First-principles data

Task: estimate the r²SCAN result for a (02-21) slab of BaSr3In6Ga2Ge15 (space group R3) (remark: perhaps lowered by a distortion).
Answer: surface energy σ 0.69 J m⁻²

Q: What does r2SCAN+rVV10 give for a (001) slab of Cs3AsTe4 (space group Pnma)?
A: The surface energy σ is 0.24 J m⁻².